DFT-HSE06 gives an N vacancy near the interface of Al2O3 on GaN(0001) (1.5 Å into the GaN from interface 1, the Ga face, (0001), of GaN against Al2O3, at a site bonded to 4 Ga) (remark: one site in one model; one charge is only metastable; not converged with the cell's size; this method missed its lab check) a thermodynamic charge-state transition energy (-1/-2) from the valence band top of GaN of 4.12 eV, an E<sub>c</sub> − E(-1/-2), GaN of -0.91 eV, a defect level (-1/-2) above E<sub>V</sub> of a-Al<sub>2</sub>O<sub>3</sub> of 4.53 eV, a CTL (-1/-2) depth below the a-Al<sub>2</sub>O<sub>3</sub> CBM of 0.90 eV, a thermodynamic charge-state transition energy (-1/-3) from the valence band top of GaN of 4.09 eV and an E<sub>c</sub> − E(-1/-3), GaN of -0.88 eV.